Formula & System & Functional & Remark & Result \\
\hline
bare W(110) surface & reaction C11H26NSi* + H2O → C11H27NSi + OH* at a full inhibitor layer of (dimethylamino)dimethyl(octyl)silane (bound by SiMe2(nOct)(NMe2) → SiC11H26N* + CH3*; 1.3 per nm²), 1.48 nm² cell & r2SCAN+rVV10 & this method missed its lab check on layers' densities and losses; crowded by its periodic images; the products lie above the transition state & activation barrier (from the adsorbed state) 0.62 eV; transition-state energy (relative to the separated reactants) 0.31 eV \\
bare TiN(100) & TiBr4 adsorbed on a full inhibitor layer of aniline (bound by aniline → C6H6N* + ½ H2; 4.5 per nm²), 1.78 nm² cell & r2SCAN+rVV10 & - & shortest distance from the molecule's Br to an inhibitor's H 3.00 Å; height of the precursor's Ti above the undisturbed layer's top heavy atom 3.7 Å; net Bader charge of the adsorbed molecule -0.24 e \\
amorphous HfO2 with 6.7 OH per nm² & inhibitor layer of butylsilane (bound by SiH3(nBu) + H* → SiC4H11* + H2), 1.19 nm² cell & r2SCAN+rVV10 & this method missed its lab check on layers' densities and losses; one patch of a glass that a learned potential made; this layer may not form & saturation coverage (until sites run out or further molecules gain over 0.6 eV less than the first) 4.2 molecules per nm² \\
bare Cu(111) & HfCl4 adsorbed on a full inhibitor layer of acetic acid (bound by AcOH → C2H3O2* + ½ H2; 6.7 per nm²), 1.48 nm² cell, gas at 10 Pa & transition-state theory on r2SCAN+rVV10 & not checked against measurements; the inhibitors move aside, over an unknown barrier; with estimated vibrations & log10 of the equilibrium fractional coverage by the intact molecule, ignoring reactions (250 °C) -3.2 \\
bare Ru(0001) surface & reaction SiH2(NEt2)2 → SiH(NEt2)2* + H* (SiH2(NEt2)2 = bis(diethylamino)silane) at a full inhibitor layer of butanethiol (bound by BuSH → C4H9S* + ½ H2; 5.7 per nm²), less one molecule per cell,, 1.57 nm² cell, gas at 10 Pa & transition-state theory on r2SCAN+rVV10 & not checked against measurements; an unconfirmed saddle; with estimated vibrations & Arrhenius activation energy of the reaction from the adsorbed state (250 °C) 0.79 eV; log10 of the prefactor of the reaction from the adsorbed state in s⁻¹ (250 °C) 11.4; log10 of the rate constant of the reaction from the adsorbed state in s⁻¹ (250 °C) 3.8; log10 of the reverse rate constant in s⁻¹ (250 °C) 10.7; log10 of the reaction probability per collision (250 °C) -10.1 \\